Simulation summary

At the r²SCAN+D3(BJ)-ATM level, Mg substituting for Al in Ga2AlAsSb2 [Cm] (1 in 6) (remark: doubtful) shows a substitution energy of 0.38 eV.